Simulation summary

crystal, case, theory, remark, result
"H-covered Si(001)-(2×1) with rebonded SB step edges, apart from the reacting sites", "reaction SiH2Cl2(g) → SiH2Cl* + Cl* (dissociative adsorption; SiH2Cl goes to the Ge atom and Cl to the Si atom) at two neighbouring rebonded atoms at a step's foot (bare Si and bare Ge), 4.73 nm² surface cell", rev-vdW-DF2//r²SCAN+rVV10, not checked against measurements, adsorption energy before reaction (negative if bound) -0.66 eV; ΔE_rxn from the separated reactants to the product -2.30 eV
a-Al2O3 (7.2 OH/nm²), "reaction O-H* + MoO2Br2 → O-MoO2Br* + HBr at a full inhibitor layer of aniline (bound by aniline + OH* → C6H6N* + H2O; 4.5 per nm²), 1.11 nm² supercell", optB88-vdW//r²SCAN+rVV10, not checked against measurements; one patch of a glass that a learned potential made; the slab has a lower form; the top may be a constrained point on the way into the layer, "ΔE‡ relative to the separated reactants 1.26 eV; increase in TS energy caused by the inhibitor, relative to the uninhibited surface, each at its best site 2.21 eV"
the reaction MoCp(CO)2(NO)* → MoCp(CO)(NO)* + CO* on Mo(110) precovered with 1.1 (Cp) per nm², 1.75 nm² cell, harmonic transition-state theory on rev-vdW-DF2, "this method missed its lab check on clean surfaces' barriers; it may split as it lands; the barrier may be too high, as the path starts above the reactants' lowest state; may be too fast, as any rise to the separated fragments isn't counted", log10 of the forward rate constant in s⁻¹ at 200 °C 5.1; log10 of the forward rate constant in s⁻¹ at 300 °C 6.5; log10 of the forward rate constant in s⁻¹ at 400 °C 7.6
bare Cu(111) surface, "MoCl5 adsorbed on a full inhibitor layer of acetylacetone (enol) (bound by Hacac → C5H7O2* + ½ H2; 2.7 per nm²), less one molecule per cell,, 1.48 nm² supercell", r²SCAN+rVV10, not checked against measurements, "adsorption energy of the intact molecule, negative when bound -4.31 eV"
bare W(110), "H2O adsorbed on a full inhibitor layer of methanesulfonic acid (bound by MeSO3H → CH3SO3* + ½ H2; 6.1 per nm²), 1.48 nm² cell, gas at 10 Pa", transition-state theory on r²SCAN+rVV10, this method missed its lab check on layers' densities and losses; includes a rearrangement of the surface, "common logarithm of the fraction of sites occupied by the intact molecule at equilibrium at 250 °C, disregarding reactions -0.2"
amorphous InZnO_x (In/Zn = 1/1), "O atom (neighbours Zn at 1.96 Å (which has 4 O), Zn at 1.98 Å (4 O), In at 2.17 Å (5 O), In at 2.35 Å (6 O); 2.43 Å from the defect) at interstitial H (charge -1; as H on metal; nearest metals Zn at 1.6 Å, In at 1.9 Å, Zn at 2.4 Å, Zn at 2.7 Å and In at 2.8 Å)", DFT-r2SCAN, such values missed their lab check; a learned potential made the glass; usually not the lowest form at this charge, ¹⁷O quadrupolar coupling constant C_Q 2.96 MHz; asymmetry parameter η of the electric field gradient tensor 0.65
atomic O adsorbed on Rh(111) precovered with 5.7 CO per nm², 1.57 nm² cell, rev-vdW-DF2, this method missed its lab check on clean surfaces; the clean surface's cell may differ in width, change in adsorption energy relative to the clean surface (positive = weaker binding) 0.21 eV
bare Si(100) slab with p(2×2) dimer buckling, "Cl atom (in Cl2Hf; bonded to Hf; one of 2 alike) of reacted HfCl4 (split into Cl2Hf (on Si) and 2 × Cl (on Si)), surface coverage 0.85 nm⁻²", r²SCAN ΔSCF on r²SCAN+rVV10 geometries, "its lab check passed, but had no case like this; other products may be lower", "Cl 2p3/2 binding energy (referenced to the vacuum level of the adsorbate-free surface, calibrated to one measured line) 204.11 eV"
"a-InGaZnO4 (low density, 5.53 g/cc)", "In atom (neighbours O at 2.00, 2.08, 2.14, 2.15 and 2.65 Å; nearest metal In at 3.11 Å; 4.82 Å from the defect) at an O vacancy (charge +1; the missing O was bonded to 2 Ga and 3 Zn; nearest metals Ga at 1.6 Å, Zn at 2.3 Å, Zn at 2.4 Å, Ga at 2.4 Å and Zn at 2.4 Å)", HSE06 on r²SCAN geometries, a learned potential made the glass; this form is never the stable one in HSE06, integrated s spin density within the atom's PAW sphere 0.002 electrons; on-site p spin magnetisation within the PAW radius 0.001 electrons; l = 2 spin population in the atom's PAW augmentation sphere 0.000 electrons
gaseous La(OH)3, name: trihydroxolanthanum, binary-encounter-Bethe (BEB) theory on Hartree-Fock orbitals with an ωB97M-V threshold, not checked against measurements; Hartree-Fock's electronic state may differ from DFT's, total ionisation cross section σ_ion for 12 eV electrons 0.150 Å²; total ionisation cross section σ_ion for 15 eV electrons 1.30 Å²; total ionisation cross section σ_ion for 20 eV electrons 3.39 Å²; total ionisation cross section σ_ion for 30 eV electrons 6.36 Å²; total ionisation cross section σ_ion for 50 eV electrons 9.39 Å²; total ionisation cross section σ_ion for 70 eV electrons 10.4 Å²
MgO in the rock-salt structure, "(001) film at 0% biaxial strain, space group Fm-3m, pseudocubic axes a ≤ b", DFT (LDA), the same calculation in PBEsol on the r2SCAN+rVV10 structure missed its lab check, optical dielectric constant ε_opt (E ∥ a) 3.11; high-frequency dielectric constant along b 3.11; ε_∞ (E ∥ c) 3.11
2H-MoS2, "C incorporated on the S sublattice next to Ti incorporated on the Mo sublattice, 2H polytype, at the measured lattice, charge -1, Cs symmetry, local vibrational mode: the 3rd highest of 3", DFT-r2SCAN, may lie within the host's longitudinal optical band, harmonic isotope shift ν(¹³C) − ν(¹²C) for substitution of the defect C atom -10.4 cm-1; isotope shift of the harmonic wavenumber (⁴⁶Ti in place of ⁴⁸Ti at a Ti 2.04 Å from the defect's C) 1.7 cm-1